DFT (PBE) predicts that rhombohedral C₄NbZr₃(112̄0) [R3̄m] (film 6.6 angstroms in thickness) has a D(E) averaged from about 0.2 eV below to about 0.2 eV above EF of 0.367 states/eV per atom.